Simulation summary

fluorite ceria, +1.5% biaxial strain in (111), no Poisson relaxation | hybrid DFT (HSE06) | min. optical phonon freq. at Γ (imag. as negative): 241.8 cm-1
LaIrPt in Imma | DFT (r2SCAN) | min. optical phonon freq. at Γ (imag. as negative): 57.92 cm-1